{"formula": "HgO", "sg": "P3221", "case": "+0.8% uniaxial strain along [0001]", "xc": "DFT-LDA", "remark": "without LO-TO splitting", "top zone-centre optical mode [cm-1]": 566}
{"formula": "Ag₂PtF₆", "sg": "R-3, #148", "case": "+1.5% shear, axes [1-100] and [0001]", "xc": "r2SCAN meta-GGA", "remark": "without LO-TO splitting", "top zone-centre optical mode [cm-1]": 573}
{"formula": "Al₆P₃As₂Sb", "sg": "Pmm2, #25", "xc": "PET-MAD-S 1.6 (machine-learned potential)", "remark": "without LO-TO splitting", "top zone-centre optical mode [cm-1]": 447}
{"formula": "WTiPd4", "sg": "P4/mmm", "xc": "PET-OMAD-S (machine-learned potential)", "remark": "without LO-TO splitting", "top zone-centre optical mode [cm-1]": 273}